Crystal; Space group; Case; Functional; Calculated band gap [eV]
L11 PtCu; R-3m; +1.6% biaxial strain in the (10-10) plane, other dimensions held; r2SCAN+rVV10; 0.0